orthorhombic CdCO (#24) | PBE | mean atomic volume 18 Å3/atom
2H-WS2 (P63/mmc) | PBE0 | calculated energy gap 2.2 eV [observed: band gap 1.35 eV (2H, bulk)]
2H-WSe$_2$ (#194), +2.4% biaxial strain in the (0001) plane | optB88-vdW | strain energy E$_s$ 15.54 meV per atom | average in-plane stress (tensile positive) 4.718 GPa
cubic MgAl$_2$ (#227) | PBE | DOS within ~0.2 eV of E$_F$ 0.348 states/eV per atom